Calculated properties

ThIr (Cmcm) was studied in PBE, where its density equals 14.91 g/cm³, its energy above competing phases equals -157 meV/atom, its cohesive energy equals 7.81 eV/atom and its states at Fermi level equals 0.64 per eV per atom.
Ca$_{3}$Ni$_{8}$Rh (R$\bar{3}$m) was studied in r2SCAN, where its density equals 6.59 g/cm³, its energy above competing phases equals 2 meV/atom, its cohesive energy equals 4.24 eV/atom and its states at Fermi level equals 0.72 per eV per atom.
GeRuSe (Pbca) was studied in r2SCAN+rVV10, where its density equals 8.01 g/cm³, its cohesive energy equals 4.73 eV/atom and its states at Fermi level equals 0.701 per eV per atom.
Within PBE, SrAgAs (P63/mmc) is found to have a density of 5.87 g/cm³, an energy above competing phases of -75 meV/atom, a cohesive energy of 3.17 eV/atom and a states at Fermi level of 0.01 per eV per atom.